DFT results

1. KYTe2 [R-3m]: r2SCAN+rVV10 one-dimensional rms displacement of K atoms at 0 K 0.064 Å, one-dimensional rms displacement of Y atoms at 0 K 0.043 Å, one-dimensional rms displacement of Te atoms at 0 K 0.040 Å
2. Ag<sub>5</sub>(PO<sub>4</sub>)Se [P4/nmm]: r2SCAN one-dimensional rms displacement of Ag atoms at 0 K 0.048 Å, one-dimensional rms displacement of P atoms at 0 K 0.043 Å, one-dimensional rms displacement of O atoms at 0 K 0.060 Å, one-dimensional rms displacement of Se atoms at 0 K 0.045 Å
3. β-K2Te2 [P63/mmc]: r2SCAN+rVV10 one-dimensional rms displacement of K atoms at 0 K 0.069 Å, one-dimensional rms displacement of Te atoms at 0 K 0.050 Å
4. YOS [Cmce]: r2SCAN one-dimensional rms displacement of Y atoms at 0 K 0.036 Å, one-dimensional rms displacement of O atoms at 0 K 0.054 Å, one-dimensional rms displacement of S atoms at 0 K 0.053 Å
5. Ba2YCu5S6 [C2/m]: r2SCAN one-dimensional rms displacement of Ba atoms at 0 K 0.040 Å, one-dimensional rms displacement of Y atoms at 0 K 0.039 Å, one-dimensional rms displacement of Cu atoms at 0 K 0.053 Å, one-dimensional rms displacement of S atoms at 0 K 0.052 Å
6. Ag<sub>2</sub>P<sub>2</sub>O<sub>7</sub> [C2/c]: r2SCAN one-dimensional rms displacement of Ag atoms at 0 K 0.041 Å, one-dimensional rms displacement of P atoms at 0 K 0.043 Å, one-dimensional rms displacement of O atoms at 0 K 0.063 Å
7. Cu<sub>3</sub>FeS<sub>4</sub> [P-43m]: r2SCAN one-dimensional rms displacement of Cu atoms at 0 K 0.050 Å, one-dimensional rms displacement of Fe atoms at 0 K 0.043 Å, one-dimensional rms displacement of S atoms at 0 K 0.052 Å
8. Nb<sub>2</sub>PtSe<sub>2</sub>S<sub>4</sub> [C2/m]: r2SCAN+rVV10 one-dimensional rms displacement of Pt atoms at 0 K 0.034 Å, one-dimensional rms displacement of Nb atoms at 0 K 0.035 Å, one-dimensional rms displacement of Se atoms at 0 K 0.040 Å, one-dimensional rms displacement of S atoms at 0 K 0.048 Å